We ran HSE on fluorine substituting for oxygen (F$_\text{O}$) in TiZrPb$_2$O$_6$ (space group R3m) (Wyckoff 9b, coordination shell 1 × Ti and 1 × Zr, mean distance 2.05 Å) and found that its closest fluorine–titanium distance, charge state +1 is 2.11 Å, its F displacement from the ideal lattice site, charge state +1 is 0.07 Å, its closest fluorine–titanium distance, charge state 0 is 2.09 Å and its F displacement from the ideal lattice site, charge state 0 is 0.13 Å.